DFT results

CuNbAl2 in P4/mmm, tetragonal by r²SCAN → formation energy -0.39 eV per atom
Ta4Nb3 in I4/mmm by HSE06 → formation energy 0.00 eV per atom
Mg4Zn4S5Se3 in P3m1, trigonal by GGA-PBEsol → formation energy -1.03 eV per atom
GeSi2C2Sn in I-4m2 by OFR2 → formation energy 0.40 eV per atom
Mo4Pt3Ag in Cmm2, orthorhombic by r²SCAN → formation energy -0.10 eV per atom
Ga5N2As3 in Imm2, orthorhombic by GGA-PBEsol → formation energy -0.22 eV per atom
ZrTiGe2O8 in C222, orthorhombic by LDA (remark: doubtful: it includes the strain energy of another functional's geometry) → formation energy -2.77 eV per atom
Cu2PbSTeSe in P21 by GGA-PBEsol → formation energy -0.15 eV per atom
PtCu2Al2 in Cm, monoclinic by HSE06 → formation energy -0.59 eV per atom
ZnGa2SiN4 in I-42m, tetragonal by GGA-PBEsol → formation energy -0.74 eV per atom
Nb4ZnC2P in P-6m2, hexagonal by MACE-MPA-0 (machine-learned potential) → formation energy -0.58 eV per atom
ZrSc5Ru2Pt4 in I4/mmm, tetragonal by r²SCAN → formation energy -1.09 eV per atom